We ran PET-OMat-S (machine-learned potential) on Cd5Hg2S7 in R3m and found that its elastic constant C44 is 15.18 GPa, its Poisson's ratio (Hill average) is 0.348, its longitudinal speed of sound in a polycrystal is 3.765 km/s, its transverse speed of sound in a polycrystal is 1.818 km/s and its elastic Debye temperature is 204.4 K.
We ran DFT (PBEsol) on NbMnFe4 in P-6m2 and found that its energy of formation is 0.0 eV/atom.
We ran DFT (PBEsol) on hexagonal InN and found that its lattice constant a is 3.539 Å, its lattice constant c is 5.716 Å, its density is 6.902 g/cm³, its mean distance to the nearest neighbour is 2.157 Å, its shortest distance from In to its first shell of neighbours is 2.157 Å and its longest distance from In to its first shell of neighbours is 2.166 Å. Experiment gives InN (P63mc) a = 3.54 Å (wurtzite, 298 K) and a density of 6.81 g/cm³ (298 K).
We ran PBE+D3(BJ) on Mg3Cd2Zn3Se8 in Cmm2 and found that its mean electron mass is 0.13 m_e.
When chalcopyrite CuInSe2 in I-42d is calculated with DFT (PBE), the lowest optical phonon at the zone centre (negative if imaginary) is 56.80 cm⁻¹.
When hcp Al is calculated with EAM (force field), the lowest optical phonon at the zone centre (negative if imaginary) is 131.9 cm⁻¹.
We ran PBE+U on Ba2LuMn3O7 in Pmmm and found that its lattice constant a is 3.888 Å, its lattice constant b is 4.053 Å and its lattice constant c is 11.81 Å.
We ran PET-OMAD-S (machine-learned potential) on LaRe3Si2 in P6/mmm (+3% biaxial strain in the (0001) plane) and found that its volume is 18 Å³/atom.